Computed values

| Crystal | Space group | Case | Functional | Electron deformation potential [eV] |
|---|---|---|---|---|
| ordered In₀.₄Al₀.₆Sb | #5 | temperature: 300, bands: hse06, carriers: electrons, doping: 19 | strained cells' levels (r²SCAN, without spin-orbit coupling) | 4.2 |